First-principles data

formula; symmetry; case; method; E_vac − E_CBM [eV]; lab value
monoclinic Cu(OH)F; P2₁/c; (100)-oriented surface, top layer H, then F, from the bulk band edges; HSE; 2.67; -
monoclinic RhSiTe; P2₁/c; (100)-oriented surface, top layer Te, then Rh, from the bulk band edges; r²SCAN; 4.55; -
monoclinic AgSc(SO₄)₂; C2/m; (001)-oriented surface, top layer half a layer of Ag, then O, from the bulk band edges; HSE; 1.86; -
orthorhombic Ag₂GeTe₃; Cmc2₁; (110)-oriented surface, top layer GeTe₂, then Ag, from the bulk band edges; r²SCAN+rVV10; 4.77; -
Ag3SbO4; P4122; (100) surface, ending in Ag over 2 O, from the bulk band edges; r²SCAN; 5.38; -
ZnIn2SnSb4; I-42m; (101) surface, ending in half a plane of Zn over Sb, from the bulk band edges; r²SCAN+rVV10; 4.46; -
TiO₂(B); C2/m; (010)-oriented surface, top layer TiO₂, then TiO₂, from the bulk band edges; r²SCAN; 4.40; TiO2 (phase not stated): electron affinity 4.1 eV
Gd3NbO7; P-1; (-112) surface, ending in O over O and O, from the bulk band edges; HSE; 2.81; -
cubic Sr₃NF₃; Pm3̄m; (210)-oriented surface, top layer half a layer of SrF₂, then Sr₂NF, from the bulk band edges; HSE; 0.53; -
tetragonal Sr₃Ti₂O₅F₄; I4/mmm; (101)-oriented surface, top layer F, then TiO, from the bulk band edges; r²SCAN; 4.65; -
monoclinic C₁₄H₁₄Cl₂N₄Pb; P2/c; (001)-oriented surface, top layer H, then C, NH, C (out of CCl), 2 H, CH, C, H, C, H, CN, C, C, CN, H, C, H, C, CH, 2 H, CCl, NH, C, H, Pb, H, C, NH, CCl and 2 H, from the bulk band edges; r²SCAN+rVV10; 3.88; -
tetragonal HgZnS₂; P4̄m2; (100)-oriented surface, top layer HgS, then ZnS, from the bulk band edges; HSE; 4.92; -
triclinic Ge₇Si₉; P1; (104̄)-oriented surface, top layer Ge₃Si₅, then Ge₄Si₄, from the bulk band edges; r²SCAN; 4.20; -
monoclinic LuRu₃O₉; P2₁/m; (001)-oriented surface, top layer 2 O, then 2 O and Ru₂O, from the bulk band edges; HSE; 6.22; -
CaPdTeO6; P-31c; (10-10) surface, ending in Pd (out of PdTe) over half a plane of O, half a plane of O, Te (out of PdTe) and Ca2O4, from the bulk band edges; r²SCAN; 4.42; -
orthorhombic BaPbSi₂O₆; Cmcm; (130)-oriented surface, top layer 2 O (out of Si₂O₂), then O, 2 Si (out of Si₂O₂) and Pb, from the bulk band edges; r²SCAN; 2.01; -